First-principles data

Task: estimate the r2SCAN+rVV10 with HSE06 band edges result for Ag(001) on top of diamond-structured C(001).
Answer: Ec − EF at the interface 4.17 eV

Task: estimate the r2SCAN with hybrid band edges result for amorphous Al0.8Ca0.2O1.02N0.25 on monolayer MoS2 (remark: a learned potential made the glass; this method failed its lab check).
Answer: ΔEc (Al0.8Ca0.2O1.02N0.25 relative to MoS2) 2.554 eV and ΔEv (MoS2 relative to Al0.8Ca0.2O1.02N0.25) 1.006 eV

Task: estimate the r2SCAN+rVV10 with HSE06 band edges result for the cubic VN(100)/orthorhombic BaZnF4(010) interface (remark: this method failed a lab check: a barrier's change between two metals on one substrate).
Answer: Ec − EF at the interface 0.94 eV and EF − Ev at the interface 6.23 eV

Q: What does r2SCAN+rVV10 with HSE06 band edges give for the tetragonal Mn2Au(001)/rhombohedral AgScO2(01-12) interface (remark: this method failed a lab check: a barrier's change between two metals on one substrate)?
A: The Ec − EF at the interface is 0.71 eV and the EF − Ev at the interface is 2.81 eV.

Task: estimate the r2SCAN+rVV10 with HSE06 band edges result for the fcc Cu(100)/monoclinic CaGa4O7(110) interface (remark: this method failed a lab check: a barrier's change between two metals on one substrate).
Answer: Ec − EF at the interface 1.40 eV and EF − Ev at the interface 3.08 eV

Q: What does r2SCAN+rVV10 with HSE06 band edges give for I41/amd Sn(100) on P42/mnm GeO2(110) (remark: this method failed a lab check: a barrier's change between two metals on one substrate)?
A: The Ec − EF at the interface is 0.53 eV and the EF − Ev at the interface is 3.22 eV.

Task: estimate the r2SCAN+rVV10 with HSE06 band edges result for the orthorhombic Fe3C(010)/rhombohedral Fe2O3(0001) interface (remark: this method failed a lab check: a barrier's change between two metals on one substrate).
Answer: Ec − EF at the interface 1.10 eV and EF − Ev at the interface 2.34 eV

Task: estimate the r2SCAN+rVV10 with HSE06 band edges result for Ru(0001) on top of MoO3(100).
Answer: Ec − EF at the interface 0.40 eV

Task: estimate the r2SCAN+rVV10 with HSE06 band edges result for C2/m CuAl(10-1) on Cm B4C(010) (remark: this method failed a lab check: a barrier's change between two metals on one substrate).
Answer: Ec − EF at the interface 1.96 eV and EF − Ev at the interface 1.83 eV

Q: What does r2SCAN give for Ge_Si substitutional defect at the Si(111)/C49-TiSi2(131) interface (1.3 x 10^14 cm^-2) (remark: an idealized interface; this method failed its lab check)?
A: The Schottky barrier height for electrons, φBn is 0.67 eV and the Schottky barrier height for holes is 0.11 eV.

Task: estimate the r2SCAN with hybrid band edges result for the a-Pr0.7Ga0.3O1.5–GaN interface (remark: a learned potential made the glass; this method failed a lab check: barrier for electrons; 4f levels left out).
Answer: ΔEc (Pr0.7Ga0.3O1.5 relative to GaN) 1.37 eV

Task: estimate the r2SCAN with HSE06 band edges result for GaN(000-1) contacted by NbS (remark: this method failed its lab check).
Answer: Ec − EF at the interface 0.94 eV and EF − Ev at the interface 2.22 eV

Q: What does r2SCAN with HSE06 band edges give for GaP(100) contacted by Ni3Si (remark: this method failed its lab check)?
A: The Ec − EF at the interface is 1.12 eV and the EF − Ev at the interface is 1.11 eV.

Q: What does r2SCAN with HSE06 band edges give for α-FeSi2 on Si(110), with segregated Sc (remark: this method failed its lab check)?
A: The Ec − EF at the interface is 0.19 eV and the EF − Ev at the interface is 0.93 eV.

Q: What does r2SCAN+rVV10 with HSE06 band edges give for the hexagonal VB2(10-11)/α-Cr2O3(10-11) interface (remark: this method failed a lab check: a barrier's change between two metals on one substrate)?
A: The Ec − EF at the interface is 2.04 eV and the EF − Ev at the interface is 2.50 eV.

Q: What does r2SCAN with HSE06 band edges give for Ge(111) contacted by Ti3Pt (remark: this method failed its lab check)?
A: The Ec − EF at the interface is 0.03 eV and the EF − Ev at the interface is 0.62 eV.

Task: estimate the r2SCAN with HSE06 band edges result for Si(100) contacted by LaRh2 (remark: this method failed its lab check).
Answer: Ec − EF at the interface 0.52 eV and EF − Ev at the interface 0.60 eV

Task: estimate the r2SCAN with HSE06 band edges result for TiRu on SiGe(110) (remark: this method failed its lab check).
Answer: Ec − EF at the interface 0.73 eV and EF − Ev at the interface 0.31 eV

Task: estimate the r2SCAN with HSE06 band edges result for 4H-SiC(0001) contacted by ScCo (remark: this method failed its lab check).
Answer: Ec − EF at the interface 1.00 eV and EF − Ev at the interface 2.14 eV

Q: What does r2SCAN+rVV10 with HSE06 band edges give for Ag(111) on top of brookite-structured TiO2(110)?
A: The Ec − EF at the interface is 0.40 eV.
When Ag on TiO2 is measured, the Schottky barrier for electrons is 0.9 eV (approximate, junction annealed in air at 250 C, I-V).

Task: estimate the r2SCAN+rVV10 with HSE06 band edges result for the CsCl-type SmRh(100)/cubic NaCl(100) interface (remark: this method failed a lab check: a barrier's change between two metals on one substrate; 4f levels left out).
Answer: Ec − EF at the interface 1.85 eV and EF − Ev at the interface 4.84 eV

Task: estimate the r2SCAN with HSE06 band edges result for Si(100) contacted by TaSi2, with Ti segregation (remark: this method failed its lab check).
Answer: Ec − EF at the interface 0.60 eV and EF − Ev at the interface 0.52 eV

Q: What does r2SCAN+rVV10 with HSE06 band edges give for P63mc MoN(11-20) on C2/c Ta2O5(100) (remark: this method failed a lab check: a barrier's change between two metals on one substrate)?
A: The Ec − EF at the interface is 1.09 eV and the EF − Ev at the interface is 3.60 eV.

Q: What does r2SCAN with HSE06 band edges give for GaAs(100) contacted by Yb (remark: this method failed a lab check: a barrier's change between two contacts on one III–V crystal; this method failed a lab check: a barrier's change between two nitrides or other such compounds on Si or Ge)?
A: The Ec − EF at the interface is 0.04 eV and the EF − Ev at the interface is 1.18 eV.
Experimentally, Yb on GaAs has a Schottky barrier for electrons of 0.67 eV (film, 1e+16 carriers per cm³, MOCVD-grown GaAs, metal deposited in UHV, I-V).

Task: estimate the r2SCAN with HSE06 band edges result for BAs(001) contacted by C49-TiSi2 (remark: this method failed a lab check: a barrier's change between two contacts on one III–V crystal; this method failed a lab check: a barrier's change between two nitrides or other such compounds on Si or Ge).
Answer: Ec − EF at the interface 0.67 eV and EF − Ev at the interface 1.09 eV

Q: What does r2SCAN with hybrid band edges give for the a-Lu0.8Nb0.2O1.7–Ge interface (remark: a learned potential made the glass; this method failed its lab check)?
A: The ΔEc (Lu0.8Nb0.2O1.7 relative to Ge) is 2.109 eV and the ΔEv (Ge relative to Lu0.8Nb0.2O1.7) is 2.72 eV.

Q: What does r2SCAN with HSE06 band edges give for Ni2Ge on AlGaAs2(001) (remark: this method failed a lab check: a barrier's change between two contacts on one III–V crystal; this method failed a lab check: a barrier's change between two nitrides or other such compounds on Si or Ge)?
A: The Ec − EF at the interface is 0.90 eV and the EF − Ev at the interface is 0.84 eV.

Task: estimate the r2SCAN with HSE06 band edges result for GaP(110) contacted by Zr2Pd (remark: this method failed its lab check).
Answer: Ec − EF at the interface 0.96 eV and EF − Ev at the interface 1.28 eV

Task: estimate the r2SCAN with HSE06 band edges result for AlGaSb2(001) contacted by ZrVSi (remark: this method failed its lab check).
Answer: Ec − EF at the interface 0.43 eV and EF − Ev at the interface 0.42 eV

Q: What does r2SCAN with HSE06 band edges give for MoSi2 on Si(001), with segregated Sr (remark: this method failed its lab check)?
A: The Ec − EF at the interface is 0.49 eV and the EF − Ev at the interface is 0.63 eV.

Task: estimate the r2SCAN result for N in place of Ge or Si at the interface of CoSi2(001) on Si0.5Ge0.5(001) (1.62×10¹⁴ per cm²) (remark: another sort of site lies lower; an idealized interface; this method failed its lab check).
Answer: Schottky barrier height for electrons, φBn 0.42 eV and Schottky barrier height for holes 0.18 eV

Q: What does HSE06 give for TiSi(101)/Si(001) interface with Zr substituted for Ti (1.69 x 10^14 cm^-2) (remark: an idealized interface; the same calculation in r2SCAN failed its lab check)?
A: The Schottky barrier height for electrons, φBn is 0.59 eV and the Schottky barrier height for holes is 0.57 eV.